Calculated properties

According to PBEsol on r²SCAN geometries, interstitial Re in Ti2AlC (P63/mmc) (remark: not checked against measurements) has a Re defect formation energy (reference: elemental bulk Re) of 1.84 eV.